Simulation summary

Within rev-vdW-DF2, an isolated sheet of CdCl₂ [R-3m] (2L) is found to have an electron affinity of 4.51 eV.
In experiments on SnO2 (P42/mnm), the electron affinity is 4.8 eV. The (0001) surface of SnO2 [P3221] (8.5 Å film) was studied in PBE+D3, where its electron affinity equals 5.63 eV.